formula, symmetry, system, method, result
Mo3GaSe3, P63/m, -, r²SCAN, length of lattice vector a 8.778 Å; lattice constant c 4.497 Å
BaMgBiF, P4/nmm, "S substituting for F, 1 in 8", r²SCAN, length of lattice vector a 4.679 Å; lattice constant c 10.27 Å; average bond length at the dopant site (4 nearest neighbors) 2.870 Å; ΔV_atom/V_atom 4.331 %
niobia, C2/m, "Cr_{Nb} defect, 1 of 8 replaced", HSE, length of lattice vector a 8.393 Å; lattice parameter b 6.542 Å; lattice constant c 5.658 Å; average bond length at the dopant site (5 nearest neighbors) 1.780 Å; ΔV_atom/V_atom -3.209 %
NbWTe4, P-3m1, -, r²SCAN+rVV10, length of lattice vector a 3.611 Å; lattice constant c 28.17 Å